Computed values

DFT (PBEsol) predicts that the point defect Sn_Cu in Cu₃N in No. 221 (1/24 substitution) has a computed HOMO-LUMO energy gap ΔEHL of 0.000 eV. HSE06 hybrid DFT predicts that the neutral point defect V_Sb (site 2 of 3) in ordered GaP₀.₅Sb₀.₅ in No. 1 (calculated in a cell of 24 atoms) has a computed HOMO-LUMO energy gap ΔEHL of 0.000 eV. HSE06 hybrid DFT predicts that the point defect Fe_Si in SiO₂ in No. 182 (1/12 substitution) has a computed HOMO-LUMO energy gap ΔEHL of 1.161 eV, a net spin magnetisation per cell of 4 μ_B and a largest atomic spin magnetic moment of 3.608 μ_B. DFT-LDA gives the neutral point defect V_S (next to 3 Pt) in HfPtS₂Se₂ in No. 156 (calculated in a cell of 24 atoms) a computed HOMO-LUMO energy gap ΔEHL of 0.000 eV. DD-RSH-CAM predicts that the point defect Mo_Sn in cubic SnO₂ in No. 205 (6.25% Mo-doped) has a computed HOMO-LUMO energy gap ΔEHL of 2.006 eV, a net spin magnetisation per cell of 1.999 μ_B and a largest atomic spin magnetic moment of 1.772 μ_B. vdW-DF-cx gives the point defect Si_Hg in cinnabar-type HgSe (1/12 substitution) a computed HOMO-LUMO energy gap ΔEHL of 0.000 eV. HSE06 hybrid DFT predicts that the point defect Mg_In (next to 4 Sb) in In₃AlAs₂Sb₂ in No. 160 (16.7% Mg-doped) has a computed HOMO-LUMO energy gap ΔEHL of 0.000 eV. DFT (PBEsol) gives As substituting for S (site 1 of 4) in Hg3Zn3S4Se2 in Pmm2 (1 in 8) a computed HOMO-LUMO energy gap ΔEHL of 0.000 eV. M06-SX predicts that the neutral point defect V_Se (site 1 of 3) in Hg₇Se₃Te₄ in No. 8 (calculated in a cell of 42 atoms) has a computed HOMO-LUMO energy gap ΔEHL of 0.157 eV. DFT (PBEsol) gives YCoF₅ in No. 15 a computed HOMO-LUMO energy gap ΔEHL of 0.269 eV. N12 predicts that the neutral point defect Pb_S in Pb₇S₂Se₂Te₃ in No. 12 (calculated in a cell of 42 atoms) has a computed HOMO-LUMO energy gap ΔEHL of 0.000 eV. HSE06 hybrid DFT predicts that the point defect Lu_Sr in SrO₂ in No. 63 (1/12 substitution) has a computed HOMO-LUMO energy gap ΔEHL of 2.930 eV, a net spin magnetisation per cell of 1 μ_B and a largest atomic spin magnetic moment of 0.498 μ_B. r2SCAN+D3(BJ)-ATM gives a neutral S vacancy (site 1 of 6) in HfTiSnS6 in P3m1 (36-atom cell) a computed HOMO-LUMO energy gap ΔEHL of 0.000 eV. HSE06 hybrid DFT gives the point defect N_O (site 1 of 3) in LaMoO₄F in No. 12 (1/16 substitution) a computed HOMO-LUMO energy gap ΔEHL of 2.426 eV, a net spin magnetisation per cell of 1 μ_B and a largest atomic spin magnetic moment of 0.581 μ_B. WC gives the neutral point defect V_Sb (site 3 of 5) in Ga₃Al₃PSb₅ in No. 25 (calculated in a cell of 24 atoms) a computed HOMO-LUMO energy gap ΔEHL of 0.000 eV. HSE06 hybrid DFT gives InGa₂N₂As in No. 156 a computed HOMO-LUMO energy gap ΔEHL of 0.079 eV.